Simulation summary

GGA-PBE run on Sn2SiGeO8 (No. 71) finished: average distance d_avg from Ge to the 6 nearest atoms = 1.945 angstrom
r2SCAN meta-GGA run on zinc-blende InSb (F-43m) finished: computed HOMO-LUMO gap = 0.021 eV
GGA-PBEsol run on NbC (P63/mmc), (11-20) surface, 4.7 Å film finished: computed band gap = 0.0 eV; vs expt.: bulk NbC (NaCl type, Fm-3m): band gap 0 eV (a metal, no gap)
WC run on LiLaSnP2 (Pmmm), Hf substituting for La, 16.7% Hf finished: mean density of states in a window of roughly ±0.4 eV centred on E_F = 0.322 states/eV per atom
HSE06@PBE run on wurtzite AlP (P63mc) finished: computed minimum direct band gap = 3.223 eV; vs expt.: AlP (F-43m): smallest direct gap 3.6 eV (298 K, at zone centre)
r2SCAN meta-GGA run on HfZr4N5 (C2/m) finished: mean density of states in a window of roughly ±0.4 eV centred on E_F = 0.327 states/eV per atom
HSE06 hybrid DFT run on Hf2ZrS2Se4, sheet finished: E_vac − E_CBM = 4.9 eV
GGA-PBE run on chromatite (CaCrO4), neutral Ca vacancy (VCa), 36-atom supercell, elemental reference states finished: E_form = 10.9 eV